First-principles data

Formula  Space group  System  Functional  Result
B2CoFe3 (1 1 0)  No. 42  film 3.6 angstroms in thickness  GGA-PBE  avg. NN distance rNN 1.991 angstrom; extent of the slab's atomic coordinates along the surface normal 2.585 angstrom; minimum interatomic distance 1.823 angstrom
BeP2Si (11-20)  No. 160  film 7.2 angstroms in thickness  GGA-PBEsol  avg. NN distance rNN 2.145 angstrom; extent of the slab's atomic coordinates along the surface normal 6.017 angstrom; minimum interatomic distance 2.080 angstrom
LaAu  Pm-3m  (110) surface, 21.0 Å film  GGA-PBEsol  avg. NN distance rNN 3.093 angstrom; extent of the slab's atomic coordinates along the surface normal 18.63 angstrom; minimum interatomic distance 3.043 angstrom
Sb4S3Se3  Pmn21  sheet, 1 layer  r²SCAN+D3(BJ)  avg. NN distance rNN 2.557 angstrom; thickness between the outermost atoms 6.891 angstrom; unit cell dimension a 3.871 angstrom; b 9.372 angstrom
CuSn4 (1 1 0)  No. 68  film 8.5 angstroms in thickness  GGA-PBE  avg. NN distance rNN 2.704 angstrom; extent of the slab's atomic coordinates along the surface normal 7.213 angstrom; minimum interatomic distance 2.672 angstrom
Cu2NbTi (1 1 0)  No. 99  film 8.8 angstroms in thickness  r2SCAN meta-GGA  avg. NN distance rNN 2.562 angstrom; extent of the slab's atomic coordinates along the surface normal 6.725 angstrom; minimum interatomic distance 2.495 angstrom
alpha-cristobalite silica (0 0 1)  No. 96  film 8.8 angstroms in thickness  GGA-PBEsol  avg. NN distance rNN 1.602 angstrom; extent of the slab's atomic coordinates along the surface normal 7.871 angstrom; minimum interatomic distance 1.529 angstrom
CuO  -  (101) film, about 8 Å thick, with S for the outermost O  GGA-PBEsol  avg. NN distance rNN 1.942 angstrom; thickness between the outermost atoms 7.499 angstrom; shortest interatomic distance between a substituted site and the remainder of the film 2.115 angstrom
rock-salt ZrN  Fm-3m  (110) surface, 8.0 Å film  GGA-PBEsol  avg. NN distance rNN 2.170 angstrom; extent of the slab's atomic coordinates along the surface normal 6.243 angstrom; minimum interatomic distance 2.137 angstrom
C14 Mg2Y (10-10)  -  film 10.4 angstroms in thickness  GGA-PBEsol  avg. NN distance rNN 3.092 angstrom; extent of the slab's atomic coordinates along the surface normal 8.968 angstrom; minimum interatomic distance 2.890 angstrom
ordered W0.5Mo1.5N (1 0 0)  No. 44  film 4.2 angstroms in thickness  GGA-PBEsol  avg. NN distance rNN 2.081 angstrom; extent of the slab's atomic coordinates along the surface normal 2.501 angstrom; minimum interatomic distance 2.058 angstrom
Ge2Si2TaTi (1 1 0)  No. 22  film 8.4 angstroms in thickness  GGA-PBEsol  avg. NN distance rNN 2.542 angstrom; extent of the slab's atomic coordinates along the surface normal 7.668 angstrom; minimum interatomic distance 2.499 angstrom
Co2PtSi6 (0 0 1)  No. 71  film 17.3 angstroms in thickness  GGA-PBE  avg. NN distance rNN 2.327 angstrom; extent of the slab's atomic coordinates along the surface normal 15.42 angstrom; minimum interatomic distance 2.266 angstrom
ordered W0.8Mo0.2 (1 0 0)  No. 12  film 19.3 angstroms in thickness  GGA-PBEsol  avg. NN distance rNN 2.654 angstrom; extent of the slab's atomic coordinates along the surface normal 17.65 angstrom; minimum interatomic distance 2.505 angstrom
Co2Pd  -  (001)-oriented film, ~12 Å thick ({110} of the parent cubic lattice), outermost Co replaced by Ni  GGA-PBEsol  avg. NN distance rNN 2.484 angstrom; thickness between the outermost atoms 10.29 angstrom; shortest interatomic distance between a substituted site and the remainder of the film 2.481 angstrom
NiO (nickel oxide)  -  (001)-oriented film, ~8 Å thick, outermost Ni replaced by Zn  GGA-PBE  avg. NN distance rNN 2.104 angstrom; thickness between the outermost atoms 6.482 angstrom; shortest interatomic distance between a substituted site and the remainder of the film 2.107 angstrom